Computed values

1. LaIrAs (space group I41md): isotropic Eliashberg theory in PBEsol isotropic Eliashberg Tc 4.5 K; vs measured: superconducting temperature 3.1 K